Computed values

Calculations on a Ni substitutional on In (NiIn) in AlInP2 (P-4m2) with r²SCAN (remark: this charge state isn't settled) yield a shortest Ni–P bond length, q = +1 of 2.26 angstrom, an off-center displacement of Ni (charge state +1) of 0.02 angstrom, a shortest Ni–P bond length, q = 0 of 2.29 angstrom and an off-center displacement of Ni (charge state 0) of 0.01 angstrom.
Calculations on an O atom (bonded to C, and to 2 Ga of the surface) of intact adsorbed HCOOH on bare (010)-oriented β-Ga2O3 surface (coverage 0.73 per nm²) with PBEsol ΔSCF on r2SCAN+rVV10 geometries (remark: its lab check passed, but had no case like this; the surface is metastable, as it has a lower form; at best metastable, as a reacted form is lower; a bond of the surface opens) yield an O 1s BE (vs. E_vac of the adsorbate-free surface, one-point calibration to experiment) of 537.52 eV and an O 1s binding energy shift relative to the substrate peak of 1.10 eV.
Calculations on t-phase HfO2 (space group P42/nmc) with 3.12 cation% La and 3.12 cation% P (stress-free, one quasi-random Hf30LaPO64 cell) with r²SCAN (remark: the same calculation in r2SCAN+rVV10 missed its lab check; the tetragonal cell is distorted, and is tetragonal only on average; linear only in small fields) yield a tr(ε^S)/3 (static, relative) of 43.9, a smallest eigenvalue of the static εr tensor at zero strain change of 21.3, an intermediate principal static κ at fixed strain of 52.5 and a largest principal static dielectric constant at fixed strain of 58.0.
Calculations on a parallel bilayer of GaSe-type AlSe in AbbA BccB stacking (sites lettered from the bottom, anions in capitals) with HSE06 on r2SCAN+rVV10 geometries (remark: not checked against measurements) yield a theoretical bandgap of 2.33 eV.
With r2SCAN on r2SCAN+rVV10 geometries, we obtain for a surface Pd atom (bonded to H and 9 Pd, and to Si of the adsorbate; 0.1 Å above the adsorbate-free surface's top heavy atom; one of 2 alike) beside the adsorbed product of the step SiH4 → SiH3* + H* on bare Pd(111) (coverage 0.95 per nm²) (remark: the product may have lower forms) a Bader charge on Pd in the ground state of -0.15 e and a final-state partial charge on Pd from Bader analysis, including the charge of the core hole of 0.09 e.
With PBEsol, we obtain for rutile TiO2 with 4 Zn for Ti and 8 Sb for Ti in 12 formula units (lowest arrangement found, stress-free, space group P42/mnm, the ideal rutile cell's axes a ≤ b) (remark: not checked against measurements) an a-axis lattice constant of 4.695 angstrom, a unit cell parameter b of 4.695 angstrom, a unit cell parameter c of 3.112 angstrom and a volume per f.u. of 34.30 Å3.
With PBEsol on HSE06 geometries, we obtain for the complex formed by a Ge substitutional on Ga and a vacant N site (GeGa–VN) in wurtzite GaN (charge +1, spin 1/2, about C3v symmetry, nucleus: Ge with 3 N at 1.92 Å, part of the defect and with the most spin) an e²qQ/h of ⁷³Ge of 17.3 MHz and a Voronoi atomic spin population ρ of 0.278 electrons.
Calculations on AlCl3 adsorbed on Al-terminated θ-CuAl2(001) precovered with 2.2 hfac per nm² (1.83 nm² cell, hfac: hexafluoroacetylacetonate) with RPBE//rev-vdW-DF2 (remark: the same calculation in rev-vdW-DF2 missed its lab check on clean surfaces; the layer rearranges into a lower form than its reference; the search may have missed a lower arrangement of the layer) yield an adsorption energy E_ads (negative = bound) of 0.36 eV.
Calculations on a Ga atom (bonded to 4 O; 3.06 Å from the defect) at an O vacancy holding two H (charge 0; as two H on metals; the missing O was bonded to 1 In and 2 Ga; nearest metals Ga at 2.0 Å, Ga at 2.2 Å, In at 2.3 Å, Ga at 2.8 Å and Ga at 3.5 Å) in non-crystalline In-Ga oxide of metal composition In:Ga = 1:2 with HSE06 on r2SCAN geometries (remark: such values missed their lab check; a learned potential made the glass) yield a ⁷¹Ga quadrupole coupling C_Q (eQV_zz/h) of 21.0 MHz.
Calculations on Ta on Hf's site near the interface of monoclinic HfO2(001) on amorphous SiO2 (1.0 Å into the monoclinic HfO2 from interface 2, at a site bonded to 7 O) with HSE06 (remark: one site in one model) yield a total spin magnetisation in charge state 0 of 1 μB, a nearest-neighbor distance of the Ta atom, to O, charge state 0 of 1.907 angstrom, an IAO charge on the tantalum atom (q = 0) of 1.62 e and a largest local magnetic moment by Hirshfeld analysis, on Ta, charge state 0 of 0.68 μB.
Calculations on an O vacancy with 2 La in place of 2 Hf beside it near the interface of amorphous HfO2 on monolayer WS2 (1.1 Å into the amorphous HfO2 from interface 1) with TASK (remark: one site in one model; one charge is only metastable; a nearby site is lower; a lower state of another sort isn't counted; involves a charge at which the stack's own anions bond to each other; the same calculation in HSE06 missed its lab check) yield a CTL (+2/0) referenced to the VBM of single-layer WS2 of -0.15 eV.
With PBE0-D3(BJ)//ωB97X-D3(BJ), we obtain for the exchange reaction ReF6(g) + AlH(CH3)2(g) → ReHF5(g) + Al(CH3)2F(g) (remark: not checked against measurements; strong spin-orbit coupling is left out) a doublet-path TS enthalpy at 298 K, elementary step 1 of 2, from separated reactants of -10.5 kJ/mol.
Calculations on Br trapped at a vacancy of V in VSi2 (P6222) with PBEsol on rescaled r2SCAN geometries (remark: not checked against measurements; the lowest interstitial has a host atom off its site, which may take a high barrier to reach; in the undisturbed crystal it would dissolve less, bind to vacancies much more strongly and perhaps move faster) yield a log10 of the vacancy concentration per host atom required to trap 50% of the Br at 100 °C of -57.5, a log10 of the vacancy concentration per host atom required to trap 50% of the Br at 400 °C of -32.1 and a log10 of the vacancy concentration per host atom required to trap 50% of the Br at 800 °C of -20.3.
With rev-vdW-DF2, we obtain for the band of the Ru-C stretch of CH bonded to two C and Ru (one mode per cell) at the reacting site after the step RuCp2 → C10H9Ru* + H* (RuCp2 dissociates at a C-H bond of a ring) on bare Ru(0001) (1.0 nm² cell) (remark: not checked against measurements; the product may have lower forms) an out-of-plane IR intensity per cell of 0.1 km/mol.
With RPBE on rescaled r2SCAN geometries, we obtain for an extra N atom in amorphous Ru72B28 (in one cell, at the most stable site, with nearby atoms Ru 1.95, Ru 1.97, Ru 1.98, Ru 1.98, Ru 2.49 Å away, without zero-point energy) (remark: not checked against measurements; a learned potential made the glass) an E_sol (most stable site, per atom, vs. N2 gas) of 0.80 eV.
With r²SCAN, we obtain for an O atom (neighbours Zn at 1.98 Å (which has 5 O), In at 2.06 Å (5 O), In at 2.18 Å (5 O); 3.78 Å from the defect) at an O vacancy with one H 4.4 Å away (charge -1; as H on metal; the missing O was bonded to 3 In; the metals nearest to the vacant site are In at 1.5 Å, In at 2.2 Å, Ga at 2.5 Å, In at 2.7 Å and In at 3.5 Å) in amorphous InGaZnO_x (In/Ga/Zn molar ratio 3/1/2) (remark: not checked against measurements; a learned potential made the glass; it may ionize in a larger cell; metals trap two of the electrons, and in HSE06 such forms are almost never as stable as charge +1; includes a lasting rearrangement of the glass; without the cell's charged background, about 0.2 eV higher per unit of positive charge; with the core hole its sign may differ) a ΔEB(O 1s, initial state) with respect to the pristine-film O average of -0.70 eV and a defect-induced initial-state shift in the O 1s binding energy of the same atom of -0.62 eV.